DFT results

Ge2BiSb3Te8, freestanding sheet, ε_biax = +0.75% in plane | r²SCAN | E(ε) − E(0) 0.785 meV atom⁻¹ | mean normal membrane stress (tension positive) 0.809 N/m
Na6NiO4 (space group Cmc21) | r²SCAN | net spin moment 0.18 μB/atom
orthorhombic Sc2InBN4 (space group Cmmm) | SevenNet-l3i5 (machine-learned potential) | lowest zone-center optical phonon frequency (negative if imaginary) -693.2 cm⁻¹
cubic RhCo (space group Pm-3m) | r²SCAN | volume per atom 13.0 Å3/atom
monoclinic Si2CGe (space group Cm) | GGA-PBEsol | minimum first-shell distance around Ge 2.267 Å | longest Ge bond length in the first coordination shell 2.426 Å
monoclinic CoPt3GeSi3 (space group Pm), -1% (010) biaxial strain | r2SCAN+rVV10 | density of states N(E) averaged over approximately E_F ± 0.2 eV 0.255 states/eV per atom | E(ε) − E(0) 2.321 meV atom⁻¹ | average in-plane stress (σ_xx + σ_yy)/2 (tensile > 0) -2.532 GPa
Cr3C (space group Pnma) | LDA (remark: doubtful: it includes the strain energy of another functional's geometry) | ΔH_f -0.14 eV/atom
tetragonal WO3 (space group P4/ncc), pressure: 8 GPa | HSE06@PBE | calculated lowest direct bandgap 2.973 eV [measured: WO3 (P21/c) at ambient pressure: smallest direct gap = 3.5 eV (direct optical gap, photoelectrochemical)]